Computed values

We ran r2SCAN+rVV10 on tetragonal Br$_6$TeTl$_2$ [P4/mnc] and found that its density ρ is 5.79 g/cc, its energy above the convex hull of competing phases is -37 meV atom⁻¹ and its energy of cohesion is 2.47 eV/atom.
When orthorhombic CrMnO$_4$V [Imma] is calculated with r2SCAN+U, the density ρ is 4.81 g/cc and the energy above the convex hull of competing phases is 5 meV atom⁻¹.
We ran DFT (r2SCAN) on cubic Cs$_2$F$_6$Ge [Fm$\bar{3}$m] and found that its density ρ is 4.14 g/cc and its energy of cohesion is 4.19 eV/atom. As measured, Cs2F6Ge (Fm-3m) has a density of 4.1 g/cm³ (298 K).
When orthorhombic BFO [Pmn2$_1$] is calculated with r2SCAN+D4, the density ρ is 2.91 g/cc and the energy above the convex hull of competing phases is 34 meV atom⁻¹.
When α-Cl$_3$Mo [C2/m] is calculated with r2SCAN+rVV10, the density ρ is 3.63 g/cc and the energy of cohesion is 3.75 eV/atom. When it is measured, the density is 3.74 g/cm³ (α).
When triclinic KMn$_2$O$_5$ [P$\bar{1}$] is calculated with DFT (PBE), the density ρ is 3.46 g/cc, the energy above the convex hull of competing phases is 99 meV atom⁻¹, the energy of cohesion is 4.64 eV/atom and the density of states at the Fermi level is 0.42 per eV per atom.
We ran rev-vdW-DF2 on triclinic BrISe$_4$ [P1] and found that its density ρ is 4.97 g/cc and its energy above the convex hull of competing phases is 32 meV atom⁻¹.
We ran DFT (r2SCAN) on triclinic BLi$_3$O$_5$Si [P1] and found that its density ρ is 2.67 g/cc, its energy above the convex hull of competing phases is 62 meV atom⁻¹ and its energy of cohesion is 5.58 eV/atom.
We ran DFT (r2SCAN) on MnPt3Sb8 [R-3] and found that its density ρ is 9.62 g/cc, its energy above the convex hull of competing phases is 31 meV atom⁻¹, its energy of cohesion is 3.79 eV/atom and its density of states at the Fermi level is 0.17 per eV per atom.
We ran DFT (r2SCAN) on triclinic Mg$_2$O$_6$RuSc [P1] and found that its density ρ is 4.49 g/cc, its energy above the convex hull of competing phases is 22 meV atom⁻¹ and its energy of cohesion is 5.60 eV/atom.
We ran r2SCAN+U on monoclinic Mn$_2$NiO$_6$Te [P2$_1$/c] and found that its density ρ is 6.03 g/cc.
When rhombohedral Lu$_3$O$_6$Rh [R$\bar{3}$] is calculated with DFT (r2SCAN), the density ρ is 9.24 g/cc, the energy above the convex hull of competing phases is 16 meV atom⁻¹ and the energy of cohesion is 6.67 eV/atom.
We ran DFT (r2SCAN) on tetragonal F$_6$KNaPd [P4/nmm] and found that its density ρ is 3.22 g/cc, its energy above the convex hull of competing phases is 21 meV atom⁻¹ and its energy of cohesion is 3.53 eV/atom.
We ran r2SCAN+U on rhombohedral AuBe$_2$CrO$_4$ [R$\bar{3}$m] and found that its density ρ is 7.36 g/cc and its energy above the convex hull of competing phases is 62 meV atom⁻¹.
We ran r2SCAN+rVV10 on orthorhombic Ag$_2$PbSe$_3$ [Cmc2$_1$] and found that its density ρ is 6.43 g/cc, its energy above the convex hull of competing phases is 160 meV atom⁻¹, its energy of cohesion is 3.06 eV/atom and its density of states at the Fermi level is 0.03 per eV per atom.
When LuBiO3 [R3c] is calculated with r2SCAN+rVV10, the density ρ is 9.63 g/cc, the energy above the convex hull of competing phases is 41 meV atom⁻¹ and the energy of cohesion is 5.73 eV/atom.
When hexagonal Ca$_3$La$_2$Pb$_3$ [P6$_3$/mcm] is calculated with r2SCAN+rVV10, the density ρ is 6.13 g/cc, the energy above the convex hull of competing phases is 32 meV atom⁻¹, the energy of cohesion is 3.79 eV/atom and the density of states at the Fermi level is 0.16 per eV per atom.
We ran DFT (PBE) on tetragonal FeSb$_4$U$_2$ [P$\bar{4}$m2] and found that its density ρ is 9.97 g/cc, its energy above the convex hull of competing phases is 1 meV atom⁻¹, its energy of cohesion is 4.30 eV/atom and its density of states at the Fermi level is 1.35 per eV per atom.
When tetragonal MnO$_6$RuSr$_2$ [I4/m] is calculated with r2SCAN+U, the density ρ is 5.91 g/cc, the energy above the convex hull of competing phases is -20 meV atom⁻¹ and the density of states at the Fermi level is 0.07 per eV per atom.
We ran r2SCAN+U+rVV10 on monoclinic MnO$_6$Pb$_2$V [Cm] and found that its density ρ is 8.35 g/cc and its energy above the convex hull of competing phases is 83 meV atom⁻¹.
When rhombohedral Ba$_{14}$O$_{24}$TaTm$_5$ [R$\bar{3}$] is calculated with hybrid DFT (HSE06), the density ρ is 7.01 g/cc and the energy above the convex hull of competing phases is 37 meV atom⁻¹.
We ran DFT (r2SCAN) on rhombohedral FeLa$_2$LiO$_6$ [R$\bar{3}$] and found that its density ρ is 6.47 g/cc and its energy of cohesion is 5.89 eV/atom.
When rhombohedral CrFe$_3$O$_6$ [R32] is calculated with r2SCAN+U, the density ρ is 5.22 g/cc and the energy above the convex hull of competing phases is 10 meV atom⁻¹.
When tetragonal LiPS$_4$Zn [I$\bar{4}$] is calculated with DFT (PBE), the density ρ is 2.50 g/cc, the energy above the convex hull of competing phases is -9 meV atom⁻¹ and the energy of cohesion is 3.31 eV/atom.